DFT results

a (10-10) slab in vacuum with 6 cation layers cleaved from bulk wurtzite ZnO (space group P6_3mc) (2x1 cell, bare film, Ca-doped at 1 Zn sites, cell area 34 Å², dopants at the surface cation sites) was studied in one-shot HSE06 on r²SCAN+rVV10 orbitals and geometries (remark: the same calculation in r2SCAN+rVV10 missed its lab check), where its Ca dopant segregation energy referenced to the mid-film position, negative for favorable segregation equals -0.386 eV per Ca.